Calculations on a (110) slab of NiTaTi2 (P4/mmm) (slab thickness = 6.3 Å) with SOGGA yield a surface energy per unit area of 2.40 J m⁻².
With PET-OMat-S (machine-learned potential), we obtain for InSc2Mg (Pmmm) a volume of 22.8 Å3/atom.
With HSE03, we obtain for Ga2PdCaGe (I4mm) an electronic DOS in a window of about ±0.4 eV centered on the Fermi energy of 0.264 states/eV per atom.
Calculations on Ba2Se3S (P1) with optPBE-vdW (remark: doubtful: it includes the strain energy of another functional's geometry) yield an enthalpy of formation of -1.51 eV atom⁻¹.
With r²SCAN, we obtain for Ni2Co6PtIr (Pm) a calculated density of 12.04 g/cm^3, a mean nearest-neighbour distance of 2.483 Å, a lattice constant a of 4.483 Å, a cell parameter along the b axis of 2.574 Å, a c of 10.37 Å and a lattice parameter β (conventional cell) of 98.38 °.
With r²SCAN, we obtain for a neutral As vacancy (site 2 of 4) in Ga6Al2As7Sb (Pmm2) (32-atom cell) (remark: doubtful: the moment doesn't fit the electron count, so bands are partly filled on this k-mesh) a net magnetic moment of the simulation cell (spin only) of 0.778 Bohr magnetons and a maximum site-projected spin moment of 0.110 Bohr magnetons.
With r²SCAN, we obtain for the (010) surface of Y2PdCuAl4 (Amm2) (8.5 Å film) a surface energy per unit area of 1.58 J m⁻².
With PBEsol+D3, we obtain for Sn replacing S in germanium disulfide (P42/nmc) (on 1 of 16 sublattice sites) (remark: doubtful: it includes the strain energy of another functional's geometry) a substitution energy of 1.19 eV.
Calculations on a sheet of In2S3 (Cm) (2 layers) with r2SCAN+D3(BJ) (remark: doubtful) yield an electron affinity (EA) of 5.30 eV.
Calculations on a (11-20) slab of CoW (R-3m) (slab thickness = 8.0 Å) with HSE yield a calculated VBM–CBM gap of 0.00 eV.
Calculations on a (100) slab of Ni6SiS2 (I4mm) (slab thickness = 6.9 Å) with r2SCAN+rVV10 yield an electronic DOS in a window of about ±0.2 eV centered on the Fermi energy of 0.722 states/eV per atom.
With r²SCAN, we obtain for Sn replacing Al (next to 6 Al and 6 Ga) in Al3Ga2 (R-3m) (on 1 of 21 sublattice sites) a substitution energy of 0.84 eV.